DD-PBE0 on r²SCAN geometries run on single Rh interstitial in silicon-rich amorphous SiN:H with 13% H content, cell average, taking the minimum-energy configuration from each cell (remark: not checked against measurements; the glass is a bond-switching model; a charge between them is left out, as it didn't stay on the guest) finished: transition level (+3/+1) above Ev = 0.30 eV